ZrTiSi2 (space group Pmn21), (100) surface, 5.6 Å film by DFT-PBE -> mean nearest-neighbour distance 2.502 Å, film thickness measured between the outermost atomic centers 3.919 Å, separation of the closest pair of atoms 2.396 Å
Pb2SnSeTe2 (10-10) surface (space group P-3m1), d_slab = 7.8 Å by DFT-PBE -> mean nearest-neighbour distance 2.976 Å, film thickness measured between the outermost atomic centers 7.274 Å, separation of the closest pair of atoms 2.860 Å
Cu, slab cut parallel to the (0001) plane, ~8 Å thick, outermost Cu replaced by Pd by DFT-PBEsol -> mean nearest-neighbour distance 2.519 Å, thickness between the outermost atoms 6.426 Å, distance from a substituted site to the nearest host atom in the film 2.628 Å
chalcopyrite AgGaSe2 (110) surface, d_slab = 6.3 Å by DFT-PBEsol -> mean nearest-neighbour distance 2.412 Å, film thickness measured between the outermost atomic centers 4.985 Å, separation of the closest pair of atoms 2.314 Å
BAlN2, slab cut parallel to the (11-20) plane, approximately 9 Å thick, indexed in the ordered unit cell, with Sc on the outermost Al sites by DFT-PBEsol -> mean nearest-neighbour distance 1.614 Å, thickness between the outermost atoms 7.873 Å, distance from a substituted site to the nearest host atom in the film 1.984 Å
GeBi2SeTe3 (space group R3m), nanosheet, 2-layer by rev-vdW-DF2 -> mean nearest-neighbour distance 3.000 Å, thickness between the outermost atoms 24.82 Å, average interlayer spacing 13.84 Å
ScN, (001) film, about 11 Å thick, with In for the outermost Sc by DFT-PBE -> mean nearest-neighbour distance 2.248 Å, thickness between the outermost atoms 9.246 Å, distance from a substituted site to the nearest host atom in the film 2.255 Å
hexagonal CdTe (11-20) surface, d_slab = 9.2 Å by DFT-PBEsol -> mean nearest-neighbour distance 2.767 Å, film thickness measured between the outermost atomic centers 7.324 Å, separation of the closest pair of atoms 2.750 Å
monoclinic InSe (space group C2/m), nanosheet, 2-layer by PBE+D3(BJ) -> mean nearest-neighbour distance 2.684 Å, thickness between the outermost atoms 7.912 Å, average interlayer spacing 4.611 Å
GeSiO4 (001) surface (space group P2_1), d_slab = 14.3 Å by DFT-PBE -> mean nearest-neighbour distance 1.667 Å, film thickness measured between the outermost atomic centers 13.94 Å, separation of the closest pair of atoms 1.634 Å
PbSbO2Br (100) surface (space group I4mm), d_slab = 3.9 Å by DFT-PBE -> mean nearest-neighbour distance 2.314 Å, film thickness measured between the outermost atomic centers 2.514 Å, separation of the closest pair of atoms 1.939 Å
orthorhombic LaScO3 (001) surface (space group Pnma), d_slab = 5.6 Å by DFT-PBEsol -> mean nearest-neighbour distance 2.087 Å, film thickness measured between the outermost atomic centers 4.561 Å, separation of the closest pair of atoms 1.975 Å
HfTe2 (space group P-3m1), nanosheet, 1L by PBE+D3(BJ) -> mean nearest-neighbour distance 2.880 Å, thickness between the outermost atoms 3.583 Å, a-axis lattice constant 3.905 Å
InSb (110) surface, d_slab = 11.7 Å by DFT-PBE -> mean nearest-neighbour distance 2.861 Å, film thickness measured between the outermost atomic centers 9.940 Å, separation of the closest pair of atoms 2.842 Å
Cr (space group Im-3m), (110) surface, 4.0 Å film by DFT-PBE (remark: doubtful) -> mean nearest-neighbour distance 2.294 Å, film thickness measured between the outermost atomic centers 1.799 Å, separation of the closest pair of atoms 2.294 Å
Cr3CoS4Br4, nanosheet by DFT-PBE -> mean nearest-neighbour distance 2.377 Å, thickness between the outermost atoms 5.610 Å, a-axis lattice constant 7.003 Å, lattice parameter b 9.326 Å, mean Cr–neighbor distance (6 nearest neighbors) 2.431 Å, mean Co–neighbor distance (6 nearest neighbors) 2.346 Å
RuCuAl4 (100) surface (space group I422), d_slab = 11.9 Å by DFT-PBEsol -> mean nearest-neighbour distance 2.489 Å, film thickness measured between the outermost atomic centers 10.23 Å, separation of the closest pair of atoms 2.436 Å
WMoN2 (11-20) surface (space group P3m1), d_slab = 8.8 Å by DFT-PBE -> mean nearest-neighbour distance 1.993 Å, film thickness measured between the outermost atomic centers 7.682 Å, separation of the closest pair of atoms 1.934 Å
InGaSb2 (space group P3m1), (11-20) surface, 9.1 Å film by DFT-PBE -> mean nearest-neighbour distance 2.724 Å, film thickness measured between the outermost atomic centers 7.629 Å, separation of the closest pair of atoms 2.655 Å
MgTiO3 (100) surface (space group C2/m), d_slab = 12.7 Å by DFT-PBE -> mean nearest-neighbour distance 1.872 Å, film thickness measured between the outermost atomic centers 12.53 Å, separation of the closest pair of atoms 1.770 Å
HfGa2 (space group I41/amd), (001) surface, 18.9 Å film by DFT-PBEsol -> mean nearest-neighbour distance 2.761 Å, film thickness measured between the outermost atomic centers 17.10 Å, separation of the closest pair of atoms 2.735 Å
β-SbO2 (110) surface (space group C2/c), d_slab = 10.1 Å by DFT-r2SCAN -> mean nearest-neighbour distance 1.972 Å, film thickness measured between the outermost atomic centers 11.29 Å, separation of the closest pair of atoms 1.830 Å
AgCuAl (100) surface (space group C2/m), d_slab = 6.6 Å by DFT-PBEsol -> mean nearest-neighbour distance 2.693 Å, film thickness measured between the outermost atomic centers 4.618 Å, separation of the closest pair of atoms 2.690 Å
ZrTiO4 (space group C2/m), (100) surface, 5.1 Å film by DFT-PBEsol -> mean nearest-neighbour distance 1.957 Å, film thickness measured between the outermost atomic centers 3.946 Å, separation of the closest pair of atoms 1.876 Å